crystal & case & functional & remark & result \\
\hline
the reaction CH3CH2OH* → CH3CH2O* + H* on Mo(110) precovered with 2.3 acac per nm² & 1.75 nm² cell, acac: acetylacetonate & harmonic transition-state theory on rev-vdW-DF2 & this method missed its lab check on clean surfaces' barriers; the layer has a lower arrangement that the search missed; the barrier may be too high, as the path starts above the reactants' lowest state & log10 of the forward rate coefficient in s⁻¹ at 200 °C 8.4; log10 of the forward rate coefficient in s⁻¹ at 300 °C 9.2; log10 of the forward rate coefficient in s⁻¹ at 400 °C 9.9; log10 of the backward rate constant in site⁻¹ s⁻¹ at 300 °C and unit coverages -3.6 \\
the reaction CH3OH* → CH3* + OH* on Ru(0001) precovered with 5.9 CO per nm² & 1.02 nm² cell & harmonic transition-state theory on optB88-vdW//rev-vdW-DF2 & the same calculation in rev-vdW-DF2 missed its lab check on clean surfaces' barriers & log10 of the forward rate coefficient in s⁻¹ at 200 °C -4.5; log10 of the forward rate coefficient in s⁻¹ at 300 °C -1.3; log10 of the forward rate coefficient in s⁻¹ at 400 °C 0.9; log10 of the backward rate constant in site⁻¹ s⁻¹ at 300 °C and unit coverages -7.8; log10 γ (reaction probability per gas-phase collision with the surface, no blocking by the layer, 300 °C) -9.4 \\
the reaction RhF6* → RhF5* + F* on Rh(111) precovered with 9.9 Si per nm² & 1.01 nm² cell & harmonic transition-state theory on optB88-vdW//rev-vdW-DF2 & the same calculation in rev-vdW-DF2 missed its lab check on clean surfaces' barriers; an adsorbed state may be short-lived; it may split as it lands; may be too fast, as any rise to the separated fragments isn't counted; further bonds break past the saddle & log10 of the forward rate coefficient in s⁻¹ at 200 °C 12.7; log10 of the forward rate coefficient in s⁻¹ at 300 °C 12.7; log10 of the forward rate coefficient in s⁻¹ at 400 °C 12.8 \\
IrF$_6$(ads) → IrF$_5$(ads) + F(ads) on Ir(211) at an Al precoverage of 3.7 nm⁻² & 1.09 nm² cell & harmonic transition-state theory on RPBE//rev-vdW-DF2 & the surface itself rearranges; it may split as it lands; may be too fast, as any rise to the separated fragments isn't counted & log10 of the forward rate coefficient in s⁻¹ at 200 °C 12.6; log10 of the forward rate coefficient in s⁻¹ at 300 °C 12.6; log10 of the forward rate coefficient in s⁻¹ at 400 °C 12.6 \\